Formula & Space group & Case & Method & Remark & Result \\
\hline
tetragonal Al3As2Sb & I-4m2, tetragonal & - & LDA & - & harmonic mean of the directional hole effective masses 0.210 m_0 \\
Ba2ScTaO6 & Pmm2 & - & RPBE & doubtful & harmonic mean of the directional hole effective masses 1.625 m_0 \\
tetragonal CsKMnF4 & I4mm, tetragonal & - & PBEsol+U & - & harmonic mean of the directional hole effective masses 1.125 m_0; largest single-site spin moment (m_max) 4.657 μ_B \\
Al2Ga2P3As & Pm & at 1 GPa & PBEsol & - & harmonic mean of the directional hole effective masses 0.303 m_0 \\
tetragonal NaAlTe2 & I4/mcm, tetragonal & (001) biaxial strain, ε∥ = -1.5%, ε⊥ = 0 & PBEsol & doubtful & harmonic mean of the directional hole effective masses 0.456 m_0 \\
orthorhombic Ba3SrZr2O8 & Amm2, orthorhombic & +1.5% uniaxial strain parallel to [001] & PBEsol & doubtful & harmonic mean of the directional hole effective masses 1.709 m_0 \\
rhombohedral AuAlAsCl & R3m, rhombohedral & - & SCAN & - & harmonic mean of the directional hole effective masses 0.367 m_0 \\
monoclinic InBAl2As4 & Pm, monoclinic & under uniaxial strain of -2.4% in the [100] direction, other dimensions fixed & PBEsol & - & harmonic mean of the directional hole effective masses 0.181 m_0 \\
monoclinic In3GaN4 & C2/m, monoclinic & (001)-plane biaxial strain: +1.6% & GLLB-SC & - & harmonic mean of the directional hole effective masses 0.588 m_0 \\
tetragonal Zn5S2Se3 & I-4m2, tetragonal & (100)-plane biaxial strain: +1.5% & WC & - & harmonic mean of the directional hole effective masses 0.244 m_0 \\
trigonal Sn4S7Se & P3m1, trigonal & - & PBE+D3(BJ) & - & harmonic mean of the directional hole effective masses 0.540 m_0 \\
trigonal Mg3CdZn2O6 & P3m1, trigonal & - & PBEsol & - & harmonic mean of the directional hole effective masses 0.843 m_0 \\
SnGeS2 & Pm & - & LDA & - & harmonic mean of the directional hole effective masses 0.244 m_0; Hill shear modulus 27.94 GPa; Young's modulus (Voigt–Reuss–Hill average) 69.97 GPa; VRH Poisson's ratio 0.252; longitudinal wave speed cL in a polycrystal 4.069 km s⁻¹ \\
Al4P3As & I-42m & +0.5% biaxial strain in the (001) plane & PBEsol & - & harmonic mean of the directional hole effective masses 0.347 m_0; strain energy Es 0.370 meV atom⁻¹; average in-plane stress (tensile positive) 0.594 GPa \\
LiMn2N2F2 & Cm & -0.5% biaxial strain in the (001) plane & PBE+U & not the ground state; doubtful & harmonic mean of the directional hole effective masses 6.707 m_0 \\
trigonal GaAlN2 & P3m1, trigonal & (0001)-plane biaxial strain: +1% & PBE & - & harmonic mean of the directional hole effective masses 0.708 m_0; strain energy Es 2.807 meV atom⁻¹; average in-plane stress (tensile positive) 4.079 GPa \\